According to HSE06 on r2SCAN geometries, a Zn atom (bonded to 4 O at 1.91 to 2.13 Å) in amorphous InGaZnO4 (cooled at 270 K/ps) (defect-free, quenched sample 8) (remark: such values missed their lab check; a learned potential made the glass; the sign means little, as η is near 1) has a C_Q(⁶⁷Zn) of 26.0 MHz.
At the r2SCAN with semicore states level, a Zn atom (bonded to 5 O at 1.93 to 2.41 Å) in In-Zn-O in the amorphous phase (In:Zn at. ratio 5:1) (defect-free, quenched sample 1) (remark: such values missed their lab check; a learned potential made the glass) shows a C_Q(⁶⁷Zn) of 32.2 MHz.
According to HSE06 on r2SCAN geometries, a Zn atom (bonded to 5 O at 2.02 to 2.36 Å) in In-Zn-O in the amorphous phase (In:Zn at. ratio 1:3) (defect-free, quenched sample 2) (remark: such values missed their lab check; a learned potential made the glass) has a C_Q(⁶⁷Zn) of 15.7 MHz.
According to LAK on r2SCAN geometries, a Zn atom (bonded to 4 O; 3.85 Å from the defect) at interstitial H (charge +1; as a hydroxyl; nearest metals In at 2.6 Å, In at 2.7 Å, Zn at 2.9 Å, In at 3.2 Å and In at 3.3 Å) in a-In–Ga–Zn–O with cation ratio In:Ga:Zn = 4:2:3 (remark: such values missed their lab check; a learned potential made the glass) has a C_Q(⁶⁷Zn) of -14.5 MHz.
According to r2SCAN with semicore states, a Zn atom (bonded to 4 O at 1.89 to 2.08 Å) in Ga-Zn-O in the amorphous phase (Ga:Zn at. ratio 1:2) (defect-free, quenched sample 1) (remark: such values missed their lab check; a learned potential made the glass) has a C_Q(⁶⁷Zn) of 17.3 MHz.
At the DFT (r2SCAN) level, a Zn atom (bonded to 5 O; to 3 O without the defect; 2.31 Å from the defect) at interstitial H (charge +1; as a hydroxyl; nearest metals Zn at 2.3 Å, Zn at 2.3 Å, In at 2.6 Å, In at 2.9 Å and In at 3.0 Å) in a-In–Ga–Zn–O with cation ratio In:Ga:Zn = 3:1:2 (remark: such values missed their lab check; a learned potential made the glass) shows a C_Q(⁶⁷Zn) of 31.1 MHz and an electric field gradient asymmetry parameter of 0.89.
At the DFT (r2SCAN) level, a Zn atom (neighbours O at 1.96, 2.03, 2.21 and 2.27 Å; H at 1.63 Å; nearest metal Ga at 3.06 Å; 1.63 Å from the defect) at interstitial H (charge -1; as H on metal; nearest metals Zn at 1.6 Å, Zn at 1.7 Å, Ga at 2.3 Å, Zn at 2.8 Å and In at 3.1 Å) in a-In–Ga–Zn–O with cation ratio In:Ga:Zn = 1:3:6 (remark: such values missed their lab check; a learned potential made the glass; usually not the lowest form at this charge) shows a C_Q(⁶⁷Zn) of 15.0 MHz and an electric field gradient asymmetry parameter of 0.77.
At the DFT (r2SCAN) level, a Zn atom (bonded to 5 O at 1.94 to 2.18 Å) in amorphous In-Ga-Zn oxide (In:Ga:Zn = 2:2:1) (defect-free, quenched sample 2) (remark: such values missed their lab check; a learned potential made the glass) shows a C_Q(⁶⁷Zn) of 13.0 MHz and an electric field gradient asymmetry parameter of 0.74.